Calculated properties

bixbyite indium oxide in Ia3̄, substitutional iron on the indium site, charge +1, spin 2, on the In site with 6 O at a mean 2.19 Å, about C2 symmetry, nucleus: O with 1 Fe at 1.87 Å and 3 In at 2.29 to 2.39 Å, 1.87 Å from the atom with the most spin, mean of 2 alike / r2SCAN on HSE06 geometries (remark: in a test radical the isotropic part was over 25% off the all-electron value) / isotropic hyperfine parameter a for ¹⁷O: -6.37 MHz / ¹⁷O dipolar hyperfine coupling T (A∥ = a_iso + 2T): 3.94 MHz
CuAu-ordered GaAlAs₂, substitutional silicon on the arsenic site, alloy with ordered site occupancies / hybrid DFT (HSE06) / nearest-neighbor Si-Al distance (charge state 0): 2.41 Å / off-center displacement of Si (charge state 0): 0.04 Å
neutral Tc atom interacting with a neutral Sb atom in vacuum, lowest electronic state found, relative to the separated-atom limit / scalar-relativistic r2SCAN (remark: not checked against measurements) / interatomic potential at 0.8 Å: 613.6 eV / interatomic potential at 0.9 Å: 384.6 eV / interatomic potential at 1 Å: 249.9 eV
Y-doped polar orthorhombic ZrO₂ (Pca2₁) with Y on 12.5% of cation sites and charge-compensating vacancies on 3.12% of O sites, (111) epitaxial film, 0% biaxial strain, alloy modeled by one Zr₂₈Y₄O₆₂ SQS / DFT-PBEsol (remark: not checked against measurements; a more distorted form of the stress-free polar phase is lower) / lattice constant a: 5.265 Å / b lattice parameter: 5.095 Å / c: 5.147 Å
clean Cu(111) surface, inhibitor layer of thiophene (bound by thiophene → C4H3S* + ½ H2), 1.48 nm² periodic slab model / RPBE//r2SCAN+rVV10 (remark: r2SCAN+rVV10 missed its lab check on layers' densities and losses; the full layer is unfavourable at 200 °C and 100 Pa) / saturation coverage θ_sat (filled until no sites remain or further molecules gain over 0.5 eV less than the first): 4.0 molecules per nm²
slab model of the orthorhombic Pca21 HfO₂ (010) surface (free-standing, 2 cation layers), polar axis along c, 2 H₂O adsorbed on each surface per 26 Å² cell / HSE06 on r2SCAN+rVV10 geometries (remark: not checked against measurements; sensitive to the arrangement of H; the k-mesh can miss a band edge) / mean IE of the two faces: 8.04 eV / electron affinity χ (two-surface average): 1.34 eV / theoretical E_gap (counting any surface states): 6.69 eV
gas-phase reaction CH3CHCHCCH → CH2CHCHCCH + H / a collision-limit estimate on CCSD(T)//PBE0-D3(BJ) with Lindemann falloff (remark: not checked against measurements) / log10 of the upper limit to the rate constant in s⁻¹ at 300 °C in 100 Pa of N₂: -15.3
one H trapped in an O vacancy in amorphous InGaZnO₄, avg. of 3 sites, NN = 1 Ga + 2 Zn, ε_F at CBM, vs. 1/2 O₂ and 1/2 H₂ / hybrid DFT (HSE06) (remark: a learned potential made the glass; not checked against measurements; some of its traps are shallow in r2SCAN, and may ionise in a larger cell) / energy of formation for charge state -1: 4.45 eV
clean germanium (111) surface with a 2×2 array of adatoms, reaction SiH2Cl2(g) → SiH2Cl* + Cl* (dissociative adsorption; SiH2Cl goes to the Ge rest atom and Cl to the Ge adatom) at an adatom and the nearest rest atom (bare Ge and bare Ge), 1.66 nm² simulation cell / rev-vdW-DF2//r2SCAN+rVV10 (remark: not checked against measurements) / energy of adsorption before reaction, with negative values for bound states: -0.37 eV / E_rxn (product vs. separated reactants): -0.77 eV
amorphous TiO₂ film surface with an areal OH density of 4.1/nm², dicarbonyl(methylcyclopentadienyl)(nitrosyl)molybdenum adsorbed, 1.46 nm² periodic slab model / HSE06-D3(BJ)//r2SCAN+rVV10 (remark: not checked against measurements; one patch of a glass that a learned potential made) / molecular ΔE_ads (negative for binding): -1.21 eV
otherwise clean (001) surface of GaAs in the β2(2×4) structure, reaction C2H5* → C2H5(g) (desorption of a radical) at a surface Ga atom at the trench's edge, adjacent to a bare arsenic site, in-plane cell area 2.55 nm² / HSE06-D3(BJ)//r2SCAN+rVV10 (remark: not checked against measurements) / E_desorption: 1.56 eV
titanium beryllide in I4/mmm, r²SCAN geometry / LAK + Boltzmann transport with a constant mean free path (remark: the same calculation in r2SCAN missed its lab check; so anisotropic that a polycrystal's value can lie far from the mean) / 1/(e·abs(mean R_H)) at 295 K: 2.12 ×10²² cm⁻³ / Hall mobility per nm of mean free path at 295 K: 2.41 cm²/(V s)
[MoCl(OH)₃(H₂O)₂] in water, octahedral, spin multiplicity 3 / B3LYP-D4/C-PCM with 12 explicit outer waters / average first-shell Mo–Cl distance: 2.420 Å / Mo–O(H) bond length (avg.): 1.955 Å / average molybdenum–water bond length: 2.200 Å / number of solute–H···OH₂ hydrogen bonds to the outer waters: 5 / number of hydrogen bonds accepted from outer-sphere water molecules: 5
aqueous cleavage of the Si-N bond of Si(OH)3-NH2 (a cluster model of silicon nitride) by NH2OH (by its O), with 3 extra explicit water molecules and 1 M etchant, via an associative route other than the lowest route identified / DLPNO-CCSD(T)/CBS//B3LYP-D4 plus ωB97M-V/SMD solvation (remark: this method missed its lab check; ωB97M-V's Si-N barriers are far below those from measured etch rates) / maximum Gibbs energy rise from the reactants or any minimum to a later transition state at 25 °C: 68.3 kJ mol⁻¹
clean W(110) surface, reaction SiH3(NSi2H6) → SiH2(NSi2H6)* + H*, lateral cell area 1.13 nm², under 10 Pa of gas / transition-state theory on optB88-vdW//r2SCAN+rVV10 (remark: r2SCAN+rVV10 missed its lab check on sticking probabilities; assumes that the H is carried off) / common logarithm of the net per-site reaction rate in s⁻¹ at 150 °C, competition from other reactions ignored: 4.4 / common logarithm of the net per-site reaction rate in s⁻¹ at 250 °C, competition from other reactions ignored: 4.3 / common logarithm of the net per-site reaction rate in s⁻¹ at 350 °C, competition from other reactions ignored: 4.3 / common logarithm of the net per-site reaction rate in s⁻¹ at 450 °C, competition from other reactions ignored: 4.3
bare alpha-Al₂O₃ (0001), surface O atom (bonded to 5 Al; 2.1 Å below the adsorbate-free surface's top heavy atom; one of 3 alike) beside reacted GeCl4 (split into Cl3Ge (on Al and O) and Cl (on Al)), 0.73 nm⁻² coverage / PBEsol ΔSCF on r2SCAN+rVV10 geometries (remark: its lab check passed, but had no case like this; other products may be lower) / O 1s BE (vs. E_vac of the adsorbate-free surface, one-point calibration to experiment): 536.01 eV / ΔBE(O 1s) vs. the substrate peak: 0.55 eV
amorphous SiO₂ film surface with an areal OH density of 4.1/nm², tetrakis(dimethylamido)hafnium adsorbed on a full inhibitor layer of bis(dimethylamino)dimethylsilane (bound by SiMe2(NMe2)2 + H* → SiC4H12N* + C2H7N; 2.1 per nm²), less one molecule per cell,, 1.45 nm² periodic slab model / HSE06-D3(BJ)//r2SCAN+rVV10 (remark: not checked against measurements; one patch of a glass that a learned potential made; the reference layer relaxed to a lower form; the slab has a lower form) / molecular ΔE_ads (negative for binding): -0.91 eV
anatase TiO₂ supercell of 8 formula units with 2 Ti replaced by Al and 2 Li added interstitially, lowest-energy config. found, stress = 0, SG P4̄m2, ideal anatase axes, a ≤ b, single domain, const. strain, T = 0 K / DFT-PBEsol (remark: the same calculation in r2SCAN+rVV10 missed its lab check) / mean zero-frequency dielectric permittivity ε(0): 97.1 / total (electronic + ionic) dielectric constant along a: 133 / static ε_r along b: 133 / c-axis static κ: 25.4
O solute atom in the Σ7 (321)/[1̄11] symmetric tilt GB in face-centred cubic Ir, solute concentration at the boundary of 1 atom/0.83 nm² / DFT (r2SCAN) (remark: this method missed its lab check) / lowest segregation energy, referenced to a substitutional site in bulk Ir (negative values favour segregation): -1.12 eV
SiH3N(C(CH3)(NCH(CH3)2))(CH(CH3)2) adsorbed on Ni-terminated δ-Ni2Si(100) (axes b < a < c) / detailed balance with unit sticking on optB88-vdW//rev-vdW-DF2 (remark: the same calculation in rev-vdW-DF2 missed its lab check on binding energies) / desorption rate constant at 200 °C, log10(k/s⁻¹): -9.0 / desorption rate constant at 300 °C, log10(k/s⁻¹): -4.0 / desorption rate constant at 400 °C, log10(k/s⁻¹): -0.4
free-standing ZrO₂ slab (parent phase: monoclinic P21/c, orientation: (1̄01), cation layers: 12), uncovered surfaces / r2SCAN+rVV10 (remark: not checked against measurements) / average net cation charge from Bader analysis in cation layer 1 from the surface, mean of both surfaces: 2.59 e / average net cation charge from Bader analysis in cation layer 2 from the surface, mean of both surfaces: 2.66 e / average net cation charge from Bader analysis in cation layer 3 from the surface, mean of both surfaces: 2.67 e / average net cation charge from Bader analysis in cation layer 4 from the surface, mean of both surfaces: 2.68 e / average net cation charge from Bader analysis in cation layer 5 from the surface, mean of both surfaces: 2.67 e / average net cation charge from Bader analysis in cation layer 6 from the surface, mean of both surfaces: 2.67 e
amorphous InZnO_x (In/Zn = 5/1), Zn atom (neighbours O at 1.93, 1.95 and 1.95 Å; H at 1.71 Å; nearest metal In at 2.92 Å; 1.71 Å from the defect) at an O vacancy holding one H (charge +1; as H on metal; the missing O was bonded to 1 In and 2 Zn; nearest metals In at 1.8 Å, Zn at 2.1 Å, Zn at 2.7 Å, In at 3.6 Å and In at 3.6 Å) / LAK on r2SCAN geometries (remark: such values missed their lab check; a learned potential made the glass) / ⁶⁷Zn quadrupole coupling constant (C_Q): -19.4 MHz / quadrupole asymmetry parameter η: 0.74
amorphous InGaO_x (In/Ga = 1/1), O atom (bonded to 2 In; 3.74 Å from the defect) at an O vacancy holding one H (charge +1; as H on metal; the missing O was bonded to 3 In; nearest metals In at 2.0 Å, In at 2.1 Å, In at 2.5 Å, Ga at 3.2 Å and In at 3.5 Å) / HSE06 on r2SCAN geometries (remark: such values missed their lab check; a learned potential made the glass) / ¹⁷O quadrupolar coupling constant C_Q: 6.11 MHz
N-for-O substitution in amorphous In-Ga oxide with 1 In to every 5 Ga, charge -1, as a nitride ion, with N bonded to Ga at 1.90 Å, Ga at 1.91 Å, Ga at 2.01 Å, Ga at 2.04 Å / DFT (r2SCAN) (remark: a learned potential made the glass) / wavenumber of the highest harmonic normal mode of the defect in a frozen host: 740 cm⁻¹ / net Bader charge of that nitrogen atom: -1.70 e